First-principles data

T2-MgAl2C2 (space group P-3m1), +2.4% biaxial strain in the (0001) plane, other dimensions held
functional: DFT (PBEsol)
orientationally averaged effective hole mass (harmonic average): 0.625 m₀
E(ε) − E(0): 16.36 meV/atom
average in-plane stress (tensile positive): 9.109 GPa

SnGeSiO6 (space group P2)
functional: DFT (PBEsol)
remark: doubtful
orientationally averaged effective hole mass (harmonic average): 2.683 m₀

rhombohedral Cr1 Na1 Se2 (space group R-3m, No. 166), in the NaCrS<sub>2</sub> lattice
functional: DFT (PBEsol)
remark: doubtful
orientationally averaged effective hole mass (harmonic average): 2.099 m₀

CdSiO3 (space group Cm), on the lattice of ZnSiO3
functional: DFT (PBE)
remark: doubtful
orientationally averaged effective hole mass (harmonic average): 1.636 m₀

monoclinic Br1 Cs3 I2 (space group C2/m, No. 12), +1% equibiaxial strain in (010)
functional: DFT (PBEsol)
orientationally averaged effective hole mass (harmonic average): 1.082 m₀
E(ε) − E(0): 0.617 meV/atom
average in-plane stress (tensile positive): 0.237 GPa

tetragonal ordered RbCuSe<sub>0.5</sub>Te<sub>0.5</sub> (space group P4mm, No. 99)
functional: DFT (PBEsol)
remark: doubtful
orientationally averaged effective hole mass (harmonic average): 0.572 m₀

orthorhombic In1 N6 Sc5 (space group Cmmm, No. 65)
functional: DFT (PBE)
remark: doubtful
orientationally averaged effective hole mass (harmonic average): 0.340 m₀

cubic O3 Sr1 Zr1 (space group Pm-3m, No. 221), in the SrTiO<sub>3</sub> lattice
functional: DFT (PBE)
remark: doubtful
orientationally averaged effective hole mass (harmonic average): 0.574 m₀